First-principles data

Within r²SCAN+rVV10, rutile TiO2 with 2 Al for Ti and 1 O vacancy in 16 formula units (lowest arrangement found, (101) film clamped to the lattice of MoO2, space group P1) (remark: not checked against measurements; the rutile cell can't hold a distortion that may lower it; for one orientation of the dopants) is found to have an energy cost of straining the stress-free cell of 112.5 meV per formula unit, a mean in-plane stress (positive for tension) of 11.2 GPa, an imposed in-plane lattice strain via the basal cell edge (+ = tensile) of 6.13 % and an in-plane strain imposed via lattice parameter c (positive = tensile) of -5.44 %. Ruddlesden-Popper Sr5Ti4O13 ((001) film at +0.5% biaxial strain, space group Cc) was studied in PBEsol (remark: not checked against measurements), where its energy cost of straining the stress-free cell equals 11.1 meV per formula unit and its mean in-plane stress (positive for tension) equals 1.2 GPa. CaTiO3 crystallized in a perovskite lattice (epitaxial (110) film, in-plane biaxial strain of -2%, orthorhombic Pnma) was studied in LDA (remark: not checked against measurements), where its energy cost of straining the stress-free cell equals 26.8 meV per formula unit and its mean in-plane stress (positive for tension) equals -5.6 GPa. Within r²SCAN+rVV10, rutile TiO2 with 2 Ti replaced by Al and 1 oxygen vacancy in a supercell of 16 formula units (most stable candidate in the search, (100) layer of P1 symmetry locked in plane to the RuO2 lattice) (remark: not checked against measurements; the rutile cell can't hold a distortion that may lower it) is found to have an energy cost of straining the stress-free cell of 91.1 meV per formula unit, a mean in-plane stress (positive for tension) of 7.2 GPa, an imposed in-plane lattice strain via the basal cell edge (+ = tensile) of -2.24 % and an in-plane strain imposed via lattice parameter c (positive = tensile) of 5.62 %.